Crystal	Space group	Case	Method	Remark	Highest Γ-point phonon frequency [cm^-1]
TiTaRu2	Fm-3m	at 6 GPa	SevenNet-0 (machine-learned potential)	without LO-TO splitting	182